DFT results

The reaction Si-N + CH3OH → Si-OCH3 + H-N of one molecule with one Si-N bond in Si2N2O in non-crystalline form (FS, typical bond of 1.69 Å, Si bonded to 1 O and 3 N, leaving N to 3 Si at 90° and 156° to it) was studied in r2SCAN+rVV10 (remark: a learned potential made the glass; other bonds change too; the attacked bond doesn't fully break), where its Bader charge of the attacked Si equals 3.15 e, its Bader charge of the leaving N equals -2.06 e, its Bader charge of the molecule's O equals -1.41 e and its Bader charge of the transferred H equals 0.47 e. The reaction Si-O + HCl → Si-Cl + H-O of one molecule with one Si-O bond in borophosphosilicate glass (Si28B6P4O75, B:P:Si = 3:2:14) (transition state for attack on a representative 1.61 Å Si–O bond, attacked Si coordinated by 4 O, leaving O by 2 Si at 147° to that bond) was studied in r2SCAN+rVV10 (remark: the glass is a bond-switching model; the highest of 2 saddles), where its Bader charge of the attacked Si equals 3.22 e, its Bader charge of the leaving O equals -1.52 e, its Bader charge of the molecule's Cl equals -0.75 e and its Bader charge of the transferred H equals 0.67 e. The reaction Si-N + HBr → Si-Br + H-N of one molecule with one Si-N bond in Hf2Si2O5N2 in non-crystalline form (at one 1.75 Å bond picked for a low transition state and as typical, with the attacked Si bonded to 2 O and 2 N, and the leaving N to 3 Si at angles of 110° and 120° to the bond, with the molecule beside it, before it reacts) was studied in r2SCAN+rVV10 (remark: a learned potential made the glass; other bonds change too), where its Bader charge of the attacked Si equals 3.15 e, its Bader charge of the leaving N equals -2.30 e, its Bader charge of the molecule's Br equals -0.08 e and its Bader charge of the transferred H equals 0.14 e. Within r2SCAN+rVV10, the reaction Si-N + HCl → Si-Cl + H-N of one molecule with one Si-N bond in hydrogenated amorphous silicon carbonitride (SiCN:H) with 21% H (modelled as Si46N32C26H28) (at one 1.73 Å bond picked as typical, with the attacked Si bonded to 1 H, 2 N and 1 C, and the leaving N to 3 Si at angles of 123° and 126° to the bond, before the molecule comes) (remark: the glass is a bond-switching model) is found to have a Bader charge of the attacked Si of 2.92 e and a Bader charge of the leaving N of -2.35 e.